1. silicon (100) (clean p(2×2) asymmetric-dimer starting surface, HF uptake 1.7 nm⁻²), recoil ejection of H from the surface, individual trajectory of hydrogen recoiling perpendicularly outward from 0.07 Å below the slab's highest atom, initial kinetic energy 3.681 eV, 1 H–Si bond to the surface, 0 K, 1.18 nm² cell: r2SCAN molecular dynamics potential energy change at 2.14 fs 1.11 eV, potential energy change at 4.97 fs 2.49 eV, potential energy change at 9.24 fs 3.11 eV, potential energy change at 15.36 fs 3.36 eV
2. bare Ru(0001) surface, reaction [C6H5N]H* + Ti(NMe2)4 → [C6H5N]Ti(NMe2)3* + HNMe2 (Ti(NMe2)4 = tetrakis(dimethylamido)titanium) at a full inhibitor layer of aniline (bound by aniline → C6H6N* + ½ H2; 1.9 per nm²), 1.57 nm² periodic slab model: r2SCAN+rVV10 (remark: not checked against measurements) transition-state energy referenced to the reactants at infinite separation -0.31 eV, surface reaction barrier starting from the adsorbed state 0.67 eV, reaction energy to the adsorbed products, relative to the separated reactants -1.16 eV, ΔE_rxn (separated reactants → separated products) -0.79 eV
3. α-cristobalite SiO2(101) with 4.9 single silanols per nm², reaction O-H* + AlMe2(OiPr) → O-AlMe2* + iPrOH (first ligand exchange), 1.63 nm² cell: transition-state theory on r2SCAN+rVV10 (remark: this method missed its lab check on barriers; the products lie above the transition state) log_10 k(100 °C) for barrier crossing by the adsorbed reactant (k in s⁻¹) 10.9, log_10 k(200 °C) for barrier crossing by the adsorbed reactant (k in s⁻¹) 11.2, log_10 k(300 °C) for barrier crossing by the adsorbed reactant (k in s⁻¹) 11.4, log_10 k(400 °C) for barrier crossing by the adsorbed reactant (k in s⁻¹) 11.6
4. surface reaction Al(CH3)3(ads) → Al(CH3)2(ads) + CH3(ads) on Mo(110) at an initial CH3 coverage of 7.1 nm⁻², periodic surface cell of 1.12 square nanometres: rev-vdW-DF2 (remark: this method missed its lab check on clean surfaces' barriers; the layer rearranges into a higher form than its reference, and a lower one may exist; getting through the layer probably has a higher barrier) intrinsic activation energy of the surface step, from the adsorbed reactant 0.71 eV, Ea,app (from the gas-phase reactant) 0.15 eV
5. β-Si3N4 [P63/m], Bi on Si's site, net spin 1 μB at charge 0 and 0 μB at charge -1, in a metastable form at charge -1: hybrid DFT (HSE06) (remark: one charge is never the lowest (negative U)) generalized coordinate change ΔQ, charge states 0/-1 5.01 amu^½ Å, maximum atomic displacement between charge states 0 and -1 0.31 Å
6. Al atom inserted into amorphous Ta50N32O18, initial guess: largest voids, structure relaxed, mean across sites: DFT (r2SCAN) (remark: a learned potential made the glass) Bader charge of Al at rest 2.37 e, volume of the Bader basin of Al at its resting site 4.4 Å³, Al magnetic moment at the energy minimum 0.0 μ_B, relaxed NN distance around Al 1.80 Å
7. oxidation of the Si–H bond in the SiGe cluster model Si(GeH3)F2–H by H2O2 in aqueous solution, microsolvated by 3 additional H2O, c(etchant) = 1 mol/L, oxidation in multiple steps: ωB97M-V/SMD//B3LYP-D4 (remark: this method missed its lab check; probably too high, as this functional overestimates saddles with a long O-O bond) ΔG‡ of TS2 for H transfer with O–H formation, Si–H cleavage and O–O cleavage at 25 °C, measured from the separated reactants 95.7 kJ mol⁻¹
8. Ge [Fd-3m], Bi_Ge at the ESF on the (111) plane, charge state +1: HSE06 on r2SCAN geometries (VASP) (remark: not checked against measurements) segregation energy at the site closest to the fault plane (negative = bound) -0.012 eV, minimum segregation energy among sites near the fault, negative if attractive -0.065 eV
9. a-InGaZnO (In:Ga:Zn = 5:1:3), O atom (bonded to 3 In; 3.03 Å from the defect) at an O vacancy holding one H (charge +1; as H on metal; the missing O was bonded to 3 In and 1 Zn; nearest metals In at 2.0 Å, In at 2.4 Å, In at 2.5 Å, Zn at 2.9 Å and In at 3.4 Å): HSE06 on r2SCAN geometries (remark: such values missed their lab check; a learned potential made the glass; the structure isn't a minimum in HSE06) ¹⁷O QCC (C_Q) 4.99 MHz
10. Ga-Zn-O in the amorphous phase (Ga:Zn at. ratio 1:2), O atom (bonded to 3 Zn; 3.95 Å from the defect) at interstitial H (charge +1; as a hydroxyl; nearest metals Zn at 2.5 Å, Zn at 2.5 Å, Zn at 2.7 Å, Zn at 2.9 Å and Zn at 3.2 Å): DFT (r2SCAN) (remark: such values missed their lab check; a learned potential made the glass; includes a lasting rearrangement of the glass) ¹⁷O QCC (C_Q) 3.88 MHz, quadrupolar asymmetry parameter ηQ 0.46
11. gaseous GeFI3⁻, doublet, anion of: fluorotriiodogermane: ωB97X-D3(BJ) distance between Ge and F 1.767 Å, center-to-ligand Ge-I separation 2.668 Å, ∠F–Ge–I 98 deg, minimum I-Ge-I angle 118 deg, widest angle at germanium between two Ge–I bonds 119 deg
12. InGaZnO4 (amorphous, quench rate = 270 K/ps), O atom (bonded to 2 In, 1 Ga and 1 Zn; 3.06 Å from the defect) at an O vacancy holding one H (charge -1; as H on metal; the missing O was bonded to 2 In and 2 Ga; nearest metals Ga at 2.1 Å, In at 2.4 Å, Ga at 2.4 Å, In at 2.8 Å and In at 3.2 Å): HSE06 on r2SCAN geometries (remark: such values missed their lab check; a learned potential made the glass; it may ionize in a larger cell; metals trap two of the electrons, and in HSE06 such forms are almost never as stable as charge +1; includes a lasting rearrangement of the glass) ¹⁷O QCC (C_Q) -1.82 MHz
13. an isolated pair of neutral Rb and Tl atoms, lowest electronic state found, classical scattering by the repulsive part of the potential, by centre-of-mass energy: scalar-relativistic Hartree-Fock (remark: not checked against measurements) momentum-transport cross section for collisions at 100 eV 5.66 Å², momentum-transport cross section for collisions at 300 eV 3.53 Å², momentum-transport cross section for collisions at 1000 eV 2.00 Å², momentum-transport cross section for collisions at 3000 eV 1.09 Å²
14. unsupported 6-cation-layer Hf0.5Zr0.5O2 (100) slab cleaved from the antipolar Pbca phase, indices for lattice parameters 10.0, 5.2 and 5.1 Å, cation planes alternately Hf and Zr, ε_biaxial = +1.5%, pristine surfaces: r2SCAN+rVV10 (remark: not checked against measurements) in-plane stress along the 5.14 Å cell edge in the bulk crystal at the same strain (tensile positive) 6.09 GPa, in-plane stress perpendicular to the 5.14 Å cell edge in the bulk crystal at the same strain (tensile positive) 6.53 GPa, σ12 magnitude for bulk material strained to match the film (axis 1 along the 5.14 Å cell edge, axis 2 in-plane) 0.01 GPa, surface stress σs parallel to the 5.14 Å side of the cell (+ tensile, − compressive) -2.80 N/m, surface stress in the in-plane direction orthogonal to the 5.14 Å edge of the surface cell (positive values tensile) 0.05 N/m, magnitude of the surface shear stress along the 5.14 Å cell edge 0.00 N/m
15. SiPh(OMe)3 adsorbed on Si0.5Ge0.5(100)-(2×1), with one H on each dimer atom, coverage 0.41 per nm², intact: r2SCAN+rVV10 (remark: one random arrangement of the alloy) minimum nonbonded Si(ads)···H(surf) distance 2.97 Å
16. MoSe2 (4 layers, stacked AbA BcB AbA BaB), stacking notation starts at the bottom, capitals mark anions: HSE06 on r2SCAN+rVV10 geometries (remark: not checked against measurements) projected weight of the lowest-energy conduction band state on layer 1 from the bottom 10 %, projected weight of the lowest-energy conduction band state on layer 2 from the bottom 26 %, projected weight of the lowest-energy conduction band state on layer 3 from the bottom 42 %, projected weight of the lowest-energy conduction band state on layer 4 from the bottom 22 %
17. gas-phase reaction In(acac) → In + acac, acac: acetylacetonato: ωB97M-V//PBE0-D3(BJ) (remark: not checked against measurements; spin-orbit coupling is treated only roughly) bond dissociation enthalpy at 298 K 372.4 kJ mol⁻¹, G(products) − G(reactants) at 298 K and 1 bar 330 kJ mol⁻¹, G(products) − G(reactants) at 500 K and 1 bar 301 kJ mol⁻¹, G(products) − G(reactants) at 700 K and 1 bar 273 kJ mol⁻¹
18. cubic In2O3, Ca substituting for In, charge 0, spin 1/2, on the In site with 6 O at a mean 2.18 Å, about C1 symmetry, nucleus: In with 6 O at 2.13 to 2.20 Å, 2.16 Å from the atom with the most spin: PBEsol on HSE06 geometries (remark: a lower, rearranged state exists; the isotropic part lacks core polarization) Fermi contact hyperfine parameter a of ¹¹⁵In -115 MHz, anisotropic ¹¹⁵In hyperfine interaction constant b (A∥ = a + 2b) -1.87 MHz
19. NH2⁺ formation by elimination of neutral La(NH2)2 from gas-phase La(NH2)3⁺: ωB97M-V//ωB97X-D3(BJ) (remark: not checked against measurements) dissociation energy D_0 7.59 eV
20. tetragonal perovskite BaTiO3, Si substituting for Ba: r2SCAN with HSE06 band edges (remark: the perfect host is probably unstable at 0 K) ZPL energy for hole capture by the +1 charge state 2.78 eV, Franck–Condon shift for hole capture at charge +1 1.33 eV, average phonon energy for hole capture in charge state +1 60 meV, lower bound to the Huang-Rhys S factor for hole capture at a centre in charge state +1 22.1, classical hole capture barrier (q = +1) 0.39 eV, emission bandwidth at 300 K for hole capture by a center of charge +1 0.74 eV
21. gas-phase reaction Mo(CO)5(SMe2) → Mo(CO)4(SMe2) + CO: ωB97M-V//PBE0-D3(BJ) (remark: this method missed its lab check) bond dissociation enthalpy at 298 K 144.2 kJ mol⁻¹, G(products) − G(reactants) at 298 K and 1 bar 98 kJ mol⁻¹, G(products) − G(reactants) at 500 K and 1 bar 65 kJ mol⁻¹, G(products) − G(reactants) at 700 K and 1 bar 33 kJ mol⁻¹
22. gas-phase dissociative ionization e⁻ + Rh(EtCp)2 → Rh(EtCp) + EtCp⁺ + 2 e⁻: B2GP-PLYP-D3(BJ)//ωB97X-D3(BJ) (remark: not checked against measurements; a ground state's spin is unsure) reaction threshold energy from thermochemistry at 0 K 12.06 eV
23. reaction SiClN(C(CH3)(NCH3))(CH3)* → Me-amd* + SiCl* on Sc/Si-terminated ScSi(010) (axes c < a < b), Me-amd: N,N'-dimethylacetamidinate: harmonic transition-state theory on optB88-vdW//rev-vdW-DF2 (remark: the same calculation in rev-vdW-DF2 missed its lab check on barriers; the program warned about an electronic state; a bond is so stretched that an adsorbate may be little more than its pieces; the barrier may be far too high, as the path may not begin at the reactant's lowest pose; no saddle was found on the path; further bonds break past the saddle) log10 of the site-normalized backward rate constant in s⁻¹ at unit coverages, 300 °C -3.6
24. amorphous Al2O3 with 7.2 OH/nm², reaction O-H* + Mo(NMe2)4 → O-Mo(NMe2)3* + HNMe2 (Mo(NMe2)4 = tetrakis(dimethylamido)molybdenum) at a full inhibitor layer of acetylacetone (enol) (bound by Hacac + OH* → C5H7O2* + H2O; 3.6 per nm²), 1.11 nm² periodic slab model: r2SCAN+rVV10 (remark: not checked against measurements; a surface atom is drawn up, over an unknown barrier; an unconfirmed saddle; one patch of a glass that a learned potential made; the slab has a lower form) transition-state energy referenced to the reactants at infinite separation 2.57 eV, surface reaction barrier starting from the adsorbed state 3.21 eV, ΔETS, inhibited minus uninhibited surface, each at its best site 3.72 eV
25. slab model of the orthorhombic Pca21 ZrO2 (011) surface (free-standing, 8 cation layers), 38 Å² surface cell with 1 N on the positive face and 1 F on the negative, each in place of one O, polar along [001]: r2SCAN+rVV10 (remark: not checked against measurements) effective coordination number CN_eff for cation plane 7, starting from the surface with positive polarization charge 6.8, effective coordination number CN_eff for cation plane 8, starting from the surface with positive polarization charge 5.2
26. gaseous SeHMe, name: hydrido(methyl)selenium: PBE0-D3(BJ)//ωB97X-D3(BJ) ionization energy without geometry relaxation 8.90 eV
27. amorphous In-Ga oxide (In:Ga = 1:1), O atom (bonded to 2 In and 1 Ga at 1.82 to 2.22 Å), defect-free, quenched sample 2: LAK on r2SCAN geometries (remark: such values missed their lab check; a learned potential made the glass) ¹⁷O QCC (C_Q) 4.58 MHz
28. Ge-Ge bond-breaking step in germanium etching by aqueous F⁻ (cluster model GeH(GeH3)F-GeH3), with 3 extra explicit water molecules and 1 M etchant, via an associative route: ωB97M-V/C-PCM//B3LYP-D4 (remark: this method missed its lab check; a structure keeps a stray imaginary mode) Gibbs free energy of the second intermediate (bond cleaved, new group on the central atom) relative to the separated reactants at 25 °C 106.2 kJ mol⁻¹
29. O-adsorbed cubic TaN(100) (θ = 20.8 O/nm², initially adsorbate-free surface), in-plane supercell area: 0.77 nm2: rev-vdW-DF2//r2SCAN+rVV10 (remark: a rebuilt layer, which a real surface needn't reach; r2SCAN+rVV10's magnetism here may be an artefact; the slab may be too thin; the starting surface has a lower form) WF 4.58 eV, work-function difference, modified minus unmodified surface 1.06 eV
30. AlAs [F-43m], (111) coherent twin boundary, rotational twin, under 2% in-plane biaxial compression: DFT (r2SCAN) expansion normal to the fault plane 0.007 Å, potential energy offset for electrons across the fault, cation-face side minus anion-face side 0.016 eV
31. In-Zn-O in the amorphous phase (In:Zn at. ratio 5:1), In atom (neighbours O at 2.03, 2.08, 2.13, 2.19 and 2.29 Å; nearest metal In at 3.03 Å; 4.98 Å from the defect) at an O vacancy holding one H (charge 0; as H on metal; the missing O was bonded to 3 In and 1 Zn; nearest metals Zn at 2.1 Å, In at 2.1 Å, In at 2.2 Å, In at 2.4 Å and In at 3.4 Å): HSE06 on r2SCAN geometries (remark: a learned potential made the glass; it may ionize in a larger cell; this form is never the stable one in HSE06) l = 0 component of the spin population in the atom's PAW augmentation sphere 0.001 electrons, np↑ − np↓ within the atomic PAW sphere 0.002 electrons, on-site d spin population (PAW sphere) 0.003 electrons
32. breakdown of Si(CH3)3 already adsorbed on copper (111) into Si(CH3)2* and CH3*: harmonic transition-state theory on optB88-vdW//rev-vdW-DF2 (remark: the same calculation in rev-vdW-DF2 missed its lab check on barriers; only an estimate, as no saddle converged) log10(k1/s⁻¹), forward step, T = 200 °C 0.9, log10(k1/s⁻¹), forward step, T = 300 °C 3.0, log10(k1/s⁻¹), forward step, T = 400 °C 4.4, log10 of the site-normalized backward rate constant in s⁻¹ at unit coverages, 300 °C 9.9